Computed values

(110)-oriented Ti₄MnRh₃ surface (#123), 10.5 Å slab; mBEEF (remark: doubtful: it includes the strain energy of another functional's geometry); E_surf: 2.14 J m⁻²
LiF (#139), V_{F}[0] center, in-plane strain: -1.6% biaxial, plane: (001), cell size: 32 atoms, μ_F at the F-rich limit; PBEsol+D3; defect formation enthalpy ΔHf: 7.44 eV
(101)-oriented Fe₅Co₃Pt₂ surface (#123), 10.8 Å slab; DFT (r2SCAN); WF: 4.25 eV
Ir₅ZnAl₄ (#123), Ge_{Al} center (8-fold site), 1 of 16 replaced; mBEEF (remark: doubtful: it includes the strain energy of another functional's geometry); substitutional energy: 2.47 eV
HfTaSe₃Te (#156), Ta_{Hf}[0] center, cell size N_atoms = 24; rVV10; density of states within about 0.4 eV of the Fermi energy: 0.470 states/eV per atom
SrMgTiPt₂ (#119); SevenNet-l3i5 (machine-learned potential); B0: 79 GPa
WMo₂NbC₄ (#44); DFT (r2SCAN); density of states within about 0.4 eV of the Fermi energy: 0.400 states/eV per atom
SrTa₂O₆ (#162); DFT (LDA); E_f: -3.34 eV/atom
MgB2F8 (C2/m), sheet, 2 layers; HSE12s; IP: 12.92 eV
double perovskite La₂ZnPtO₆; HISS; theoretical minimum vertical band gap: 4.276 eV; directionally averaged hole effective mass (harmonic mean): 1.854 m0
CsFeGaF₆ (#149), V_{F}[0] center, cell size N_atoms = 27; r2SCAN+rVV10; net spin magnetic moment per cell: 13 Bohr magnetons; highest spin moment of any atom: 3.761 Bohr magnetons
(010)-oriented Ca₂SnSe₄ surface (#55), 17.5 Å slab; hybrid DFT (HSE06); IP: 5.64 eV